First-principles data

rVV10 gives a two-dimensional (2D) nanosheet of Ga4 In2 Se1 Te5 (Cm, no. 8) (1 layer) a calculated band gap of 1.2 eV.
HSE06 hybrid DFT predicts that a (11-20) surface slab of rubidium hexafluororuthenate(V) (RbRuF6) (about 8 Å thick, with Br for the outermost F) has an electron affinity of 5.9 eV.
HSE12s predicts that Bi2 Ga1 Hf1 Zr5 (Amm2, no. 38) has a density of states within about 0.4 eV of the Fermi level of 0.332 states/eV per atom and an energy of mixing from Hf6GaBi2 and Zr6GaBi2 in the P-62m structure of -14.66 meV/atom.
PET-MAD-S 1.6 (machine-learned potential) predicts that Al1 Au1 S2 (C2/c, no. 15) has a lowest optical phonon at the zone centre (negative if imaginary) of 58.38 cm⁻¹.
r2SCAN meta-GGA predicts that Ag3 Ni4 Pd1 (Fmmm, no. 69) has a calculated band gap of 0.0 eV.
DFT (PBEsol) gives a (100) film of Mn2AlSi (about 8 Å thick (on the ordered crystal's own axes), with Ga for the outermost Al) a mean distance to the nearest neighbour of 2.499 Å, a height between the outermost atoms of 6.279 Å and a distance from a replaced site to the nearest atom of the rest of the film of 2.558 Å.
OFR2 predicts that a two-dimensional (2D) nanosheet of Nb1 S1 Se3 W1 (Pmn21, no. 31) (1 layer) has a density of states within about 0.2 eV of the Fermi level of 0.451 states/eV per atom.
BLYP gives the neutral O vacancy (site 2 of 3) in tantalum pentoxide (Ta2O5) (Cmcm, no. 63) (42-atom cell, O-rich) (remark: doubtful: it includes the strain energy of another functional's geometry) a formation energy of 5.7 eV.
HSE12+SOC gives a Li2 Nb1 O3(010) slab (C2/m, no. 12) (4.4 Å film) a calculated smallest direct gap of 4.208 eV.
MVS predicts that a Pd1 Ru1 Ti4(101) slab (P4/mmm, no. 123) (11.7 Å film) has a density of states within about 0.2 eV of the Fermi level of 0.848 states/eV per atom.
HSE06 hybrid DFT gives a neutral In-on-Ti antisite in TiPdIn (P63/mmc) (36-atom cell, from the pure elements) (remark: doubtful: it includes the strain energy of another functional's geometry) a formation energy of 0.7 eV.
PET-MAD-S 1.6 (machine-learned potential) gives a neutral Te self-interstitial in ordered Hg0.25Zn0.75Te (Pmm2, no. 25) (32-atom cell, from the pure elements) a formation energy of 2.4 eV.
PET-MAD-S 1.6 (machine-learned potential) predicts that Al3BP4 (Cm) has a volume of 18 Å³/atom.
TM gives a (001) film of TaSn (about 11 Å thick, with Ge for the outermost Sn) a density of states within about 0.2 eV of the Fermi level of 0.502 states/eV per atom.
HSE06 hybrid DFT gives an ordered In0.2Al0.8As0.6Sb0.4(100) slab (C2, no. 5) (9.4 Å film) a calculated band gap of 1.3 eV.
DFT (PBEsol) gives Bi5 O12 Sc2 Y1 (P1, no. 1) an onset of strong absorption (10 per μm) of 2.986 eV, a reflectance at 589 nm of 22.03 %, a refractive index at 589 nm of 2.769, an extinction coefficient at 589 nm of 0.000, a refractive index at 193 nm of 2.037 and an extinction coefficient at 193 nm of 1.906.
PET-OMat-S (machine-learned potential) predicts that an Al2 Au2 Zr1(100) slab (P4/nmm, no. 129) (4.1 Å film) has a surface energy of 1.1 J/m2.
r2SCAN meta-GGA predicts that a Ga1 Rh3(100) slab (I4/mmm, no. 139) (3.8 Å film) has a mean distance to the nearest neighbour of 2.566 Å, a distance between the film's outermost nuclei of 2.060 Å and a shortest distance between two atoms of 2.556 Å.
rVV10 gives neutral antisite Se on the Sn sublattice (site 4 of 4) in ordered SnS1.5Se0.25Te0.25 (P3m1, no. 156) (36-atom cell) a density of states within about 0.4 eV of the Fermi level of 0.219 states/eV per atom.
rSCAN predicts that a two-dimensional (2D) nanosheet of ordered GaSe0.5S0.5 (R3m, no. 160) (1 layer) (remark: doubtful) has an ionization potential of 6.2 eV.
BEEF-vdW gives an As1 Li1 Sr1(010) slab (Pnma, no. 62) (9.0 Å film) an electron affinity of 2.4 eV.
GAM predicts that a Si4 Ti1 V1(001) slab (C2/m, no. 12) (7.1 Å film) (remark: doubtful: it includes the strain energy of another functional's geometry) has a surface energy of 2.2 J/m2.
r2SCAN meta-GGA gives the (11-20) surface of SrAuAs (P63/mmc) (8.9 Å film) an ionization potential of 3.8 eV.
HSE06 hybrid DFT predicts that neutral antisite Cu on the Pd sublattice in Au6 Cu1 Pd1 (P4/mmm, no. 123) (32-atom cell) has a density of states within about 0.4 eV of the Fermi level of 0.243 states/eV per atom.